* otherwise bare Si(001)-2×1, band of the bend of SiH bonded to two Ge and Si (the higher in wavenumber of 2 such; one mode per cell) at the reacting site after the step SiH2* → SiH* + H* (bridging neighbouring atoms of two dimers in one row (Ge and Ge)), cell covering 2.4 square nanometres: rev-vdW-DF2 (remark: not checked against measurements; the product may have lower forms) IR band intensity per simulation cell (electric field along the surface normal) 0.0 km/mol
* Ge(100)-(2×1), with one H on each dimer atom, band of the umbrella of CH3 bonded to N (one mode per cell) at the reacting site after the step Ge-H* + Hf(NEtMe)4 → Ge-NEtMe* + HfH(NEtMe)3, 1.3 nm² cell: DFT-PBEsol (remark: not checked against measurements; the product may have lower forms) IR band intensity per simulation cell (electric field along the surface normal) 0.4 km/mol
* (101)-oriented alpha-cristobalite SiO2 with 4.9 Q3 Si-OH surface sites per nm², band of the rock of CH3 bonded to Si (mixed with the symmetric Si-C stretch of CH3 bonded to Si; Si-O stretch of O bonded to C and Si; the 2nd highest in wavenumber of 3 such; 2 modes per cell) at the reacting site after the step O-H* + SiMe3(OMe) → O-SiMe2(OMe)* + CH4, cell covering 1.6 square nanometres: rev-vdW-DF2 (remark: not checked against measurements; the product may have lower forms) IR band intensity per simulation cell (electric field along the surface normal) 6.5 km/mol
* bare Cu(111), band of the rock of CH3 bonded to N (the 3rd highest in wavenumber of 3 such; one mode per cell) at the reacting site after the step SiMe3(NMe2) → SiMe3* + NMe2*, 0.9 nm² cell: r2SCAN+rVV10 (remark: not checked against measurements; the product may have lower forms) IR band intensity per simulation cell (electric field along the surface normal) 0.0 km/mol
* amorphous InGaZnO4 with a surface OH density of 6.9 nm⁻², band of the Hf-O stretch of O bonded to Hf and two Zn (mixed with the symmetric Zn-O stretch of O bonded to Hf and two Zn; one mode per cell) at the reacting site before the step O-H* + O-HfCl3* → (O)2HfCl2* + HCl (earlier: HfCl4 binds at O-H and loses Cl as HCl), cell covering 1.2 square nanometres: rev-vdW-DF2 (remark: not checked against measurements; one small patch, and a learned potential made the glass) IR band intensity per simulation cell (electric field along the surface normal) 84 km/mol
* β-Si3N4(0001) with 6.0 NH2/nm² and 6.0 NH/nm², band of the antisymmetric deformation of CH3 bonded to C (mixed with the bend of CH bonded to two C and Ru; 3 modes per cell) at the reacting site after the step N-H* + Ru(EtCp)(dmpd) → N-Ru(EtCp)* + Hdmpd (dmpd = 2,4-dimethylpentadienyl), cell covering 1.5 square nanometres: DFT-PBEsol (remark: not checked against measurements; the product may have lower forms) IR band intensity per simulation cell (electric field along the surface normal) 7.3 km/mol
* bare GaN(10-10) surface, band of the rock of CH3 bonded to Si (the highest in wavenumber of 3 such; 3 modes per cell) at the reacting site after the step SiMe3(NMe2) → SiMe3* + NMe2*, cell covering 1.0 square nanometres: DFT-PBEsol (remark: not checked against measurements; the product may have lower forms; rough, from few k-points) infrared intensity per cell, sum of the two in-plane polarizations 520 km/mol
* bare Ru(0001), band of the Si-F stretch of F bonded to Ru and Si (mixed with the Si-F stretch of F bonded to Si; one mode per cell) at the reacting site before the step F* + SiF3* → SiF4 (earlier: SiF4 dissociates at its bond to F), 1.0 nm² cell: rev-vdW-DF2 (remark: not checked against measurements) IR band intensity per simulation cell (electric field along the surface normal) 21 km/mol
* hydroxylated α-Al2O3(0001), with 15.3 bridging OH per nm², band of the Al-O stretch of OH bonded to two Al (mixed with the Al-O stretch of OH bonded to two Al and Ti; the lower in wavenumber of 2 such; one mode per cell) at the reacting site after the step O-SiMe3* + TiCl4 → O-TiCl3* + SiMe3Cl (earlier: SiMe3(NMe2) binds at O-H and loses NMe2 as HNMe2), 1.4 nm² cell: DFT-PBEsol (remark: not checked against measurements; the product may have lower forms; less sure, as it couples to atoms that were held) IR band intensity per simulation cell (electric field along the surface normal) 14 km/mol
* bare Mo(110), band of the umbrella of CH3 bonded to O (one mode per cell) at the reacting site before the step OMe* + H* → MeOH (earlier: MeOH dissociates at a bond to H), 1.1 nm² cell: r2SCAN+rVV10 (remark: not checked against measurements) IR band intensity per simulation cell (electric field along the surface normal) 3.5 km/mol
* hydroxylated monoclinic HfO2(-111), with 2.3 terminal OH and 2.3 bridging OH per nm², band of the skeletal bend at Mo bonded to three Cl and three O (mixed with the skeletal bend at Hf bonded to Cl and six O; one mode per cell) at the reacting site after the step O-H* + MoOCl4 → O-MoOCl3* + HCl, 1.3 nm² cell: rev-vdW-DF2 (remark: not checked against measurements; other bonds also changed, which the equation doesn't show; the product may have lower forms) IR band intensity per simulation cell (electric field along the surface normal) 0.8 km/mol
* (NH2 + H)/AlN(10-10) at full coverage (one NH2 atop each surface Al, one H atop each surface N), band of the N-H stretch of hydrogen-bonded NH bonded to three Al (one mode per cell) at the reacting site after the step N-H* + N-Hf(NH2)3* → (N)2Hf(NH2)2* + NH3 (earlier: HfCl4 binds at N-H and loses Cl as HCl, then NH3 replaces the grafted group's Cl with NH2, releasing HCl (three times)), cell covering 0.9 square nanometres: DFT-PBEsol (remark: not checked against measurements; the product may have lower forms; rough, from few k-points) infrared intensity per cell, sum of the two in-plane polarizations 650 km/mol